Formula	Symmetry	Functional	Energy offset between the first and second valence bands [eV]
SrAgBrCl₂	P2₁/m, No. 11	r2SCAN+rVV10	0.00
Sr3Bi2Se6	R-3m	r2SCAN+rVV10	0.81